DFT (PBEsol) predicts that an ordered alloy with Sn substituting for 1 of 8 Si atoms in elemental silicon (Fd$\bar{3}$m) (modeled as electrically neutral Si$_{7}$Sn in a P$\bar{4}$3m cell) has an average cell edge a reduced to the host unit cell of 5.570 angstrom.